{"formula": "KSbTe2", "sg": "P4mm, #99", "xc": "r²SCAN", "remark": "without LO-TO splitting", "highest optical phonon frequency at Γ [cm⁻¹]": 208}
{"formula": "HfSnS4", "sg": "C2/m, #12", "xc": "rev-vdW-DF2", "remark": "without LO-TO splitting", "highest optical phonon frequency at Γ [cm⁻¹]": 324}
{"formula": "Na4ZnAs2", "sg": "R-3m, #166", "xc": "PBEsol", "remark": "without LO-TO splitting", "highest optical phonon frequency at Γ [cm⁻¹]": 332}
{"formula": "AgCu2Ga", "sg": "P-6m2, #187", "xc": "r²SCAN", "remark": "without LO-TO splitting", "highest optical phonon frequency at Γ [cm⁻¹]": 235}
{"formula": "ScCdPt4", "sg": "F-43m, #216", "xc": "PBEsol", "remark": "without LO-TO splitting", "highest optical phonon frequency at Γ [cm⁻¹]": 271}
{"formula": "RaMgPH", "sg": "P3m1", "case": "on the lattice of RaMgAsH", "xc": "HSE06", "remark": "without LO-TO splitting", "highest optical phonon frequency at Γ [cm⁻¹]": 1005}
{"formula": "MgZrIrAl", "sg": "F-43m", "case": "on the lattice of MgZrIrIn", "xc": "r²SCAN", "remark": "without LO-TO splitting", "highest optical phonon frequency at Γ [cm⁻¹]": 303}
{"formula": "Nb6Cr", "sg": "C2/m, #12", "case": "-1% uniaxial deformation along [100]", "xc": "SevenNet-l3i5 (machine-learned potential)", "remark": "without LO-TO splitting", "highest optical phonon frequency at Γ [cm⁻¹]": 223}
{"formula": "CsAgPo", "sg": "P4/nmm, #129", "xc": "PBEsol+D3(BJ)-ATM+SOC", "remark": "without LO-TO splitting", "highest optical phonon frequency at Γ [cm⁻¹]": 103}
{"formula": "Hf2BSe", "sg": "R3m", "xc": "MACE-MPA-0 (machine-learned potential)", "remark": "without LO-TO splitting", "highest optical phonon frequency at Γ [cm⁻¹]": 456}
{"formula": "AgAuN4Te2", "sg": "P-1, #2", "case": "+1.5% axial strain along [010] at fixed cross-section", "xc": "rVV10", "remark": "without LO-TO splitting", "highest optical phonon frequency at Γ [cm⁻¹]": 2295}
{"formula": "ZrCuAl5", "sg": "P4/mmm, #123", "xc": "PBEsol", "remark": "without LO-TO splitting", "highest optical phonon frequency at Γ [cm⁻¹]": 339}
{"formula": "CaCu4As2", "sg": "R-3m, #166", "case": "sheared by +6.75% between the [0001] and [1-100] axes", "xc": "r²SCAN", "remark": "without LO-TO splitting", "highest optical phonon frequency at Γ [cm⁻¹]": 233}
{"formula": "ordered NaSe0.75S0.25", "sg": "P3m1, #156", "xc": "PBEsol", "remark": "without LO-TO splitting", "highest optical phonon frequency at Γ [cm⁻¹]": 338}
{"formula": "HfCuSn", "sg": "P6_3mc, #186", "xc": "PBEsol", "remark": "without LO-TO splitting", "highest optical phonon frequency at Γ [cm⁻¹]": 214}
{"formula": "BaCaBiAsO6", "sg": "R3, #146", "xc": "MACE-MPA-0+D3(BJ) (machine-learned potential)", "remark": "without LO-TO splitting", "highest optical phonon frequency at Γ [cm⁻¹]": 661}
{"formula": "Hf3SSe4Te", "sg": "P3m1, #156", "case": "+1% axial strain along [11-20] at fixed cross-section", "xc": "r2SCAN+D3(BJ)", "remark": "without LO-TO splitting", "highest optical phonon frequency at Γ [cm⁻¹]": 295}
{"formula": "Ag2Te2Se", "sg": "C2/m, #12", "xc": "HISS", "remark": "doubtful: the cell may not be fully relaxed; without LO-TO splitting", "highest optical phonon frequency at Γ [cm⁻¹]": 218}
{"formula": "fluorite-type PtGa2", "sg": "Fm-3m", "case": "+1% uniaxial strain along [001]", "xc": "PBEsol", "remark": "without LO-TO splitting", "highest optical phonon frequency at Γ [cm⁻¹]": 172}
{"formula": "SrZrO3", "sg": "Pnma, #62", "xc": "r²SCAN", "remark": "without LO-TO splitting", "highest optical phonon frequency at Γ [cm⁻¹]": 788}
{"formula": "CaCo2O6", "sg": "P-31m, #162", "case": "+0.75% uniaxial deformation along [11-20]", "xc": "PBEsol", "remark": "without LO-TO splitting", "highest optical phonon frequency at Γ [cm⁻¹]": 671}
{"formula": "hcp Fe", "case": "under biaxial strain of +1.5% in the (11-20) plane, other dimensions fixed", "xc": "LDA", "remark": "without LO-TO splitting", "highest optical phonon frequency at Γ [cm⁻¹]": 319}
{"formula": "CaB2HfO6", "sg": "R-3c, #167", "case": "biaxially strained by -2.4% in the (0001) plane", "xc": "PBEsol", "remark": "without LO-TO splitting", "highest optical phonon frequency at Γ [cm⁻¹]": 1264}
{"formula": "Mo4Al3Pt", "sg": "Cmm2, #35", "xc": "PBEsol", "remark": "without LO-TO splitting", "highest optical phonon frequency at Γ [cm⁻¹]": 384}